Simulation summary

At the PBE level, Zr3WRu2Si3(010) surface (Amm2) (11.9 Å thick film) shows a work function φ of 3.92 eV. At the revPBE level, CsNaAu2(110) surface (P4/mmm) (11.1 Å thick film) shows a work function φ of 2.79 eV. According to LDA, OsO2(001) surface (P42/mnm) (9.6 Å thick film) has a work function φ of 4.48 eV. At the LDA level, a free-standing 2D crystal of GeBiSbSe4 (R3m) (thickness of 2 layers) (remark: doubtful) shows a work function φ of 4.51 eV. According to revPBE, Hf2Si(101) surface (I4/mcm) (10.0 Å thick film) has a work function φ of 3.32 eV. According to PBEsol, Ag3Sb(100) surface (Pmmn) (7.2 Å thick film) has a work function φ of 4.62 eV. According to PBEsol, the (100) surface of GaAl (C2/m) (14.2 Å film) has a work function φ of 4.16 eV. According to PBE, the (001) surface of rock-salt LuBi (Fm-3m) (6.2 Å film) has a work function φ of 4.13 eV.